Simulation summary

Task: estimate the HSE06 on r²SCAN geometries result for an O atom (neighbours Ga at 1.85 Å (which has 3 O), Ga at 1.86 Å (5 O), Zn at 2.00 Å (4 O); 2.99 Å from the defect) at an O vacancy (charge +1; the missing O was bonded to 1 In and 2 Ga; nearest metals Ga at 1.7 Å, In at 2.2 Å, Ga at 2.5 Å, Zn at 3.0 Å and Ga at 3.5 Å) in InGaZnO4 (amorphous, low density, 5.53 g/cm³) (remark: a learned potential made the glass; it may ionize in a larger cell; this form is never the stable one in HSE06).
Answer: spin-up minus spin-down s-electron count in the atomic PAW sphere 0.006 electrons and spin-up minus spin-down p occupancy of the atom's PAW sphere 0.051 electrons